DFT results

Q: What does r2SCAN meta-GGA give for an O atom (bonded to 2 In and 1 Ga; 2.79 Å from the defect) at interstitial H (charge -1; as H on metal; nearest metals In at 1.7 Å, Ga at 1.9 Å, Ga at 2.9 Å, In at 3.4 Å and In at 3.5 Å) in amorphous InGaZnO4 (remark: not checked against measurements; a learned potential made the glass; usually not the lowest form at this charge; without the cell's charged background, about 0.2 eV higher per unit of positive charge; with the core hole its sign may differ)?
A: The initial-state O 1s binding-energy shift (relative to its element's mean in the defect-free film) is 0.00 eV and the initial-state O 1s binding-energy shift (relative to the same atom without the defect) is -0.17 eV.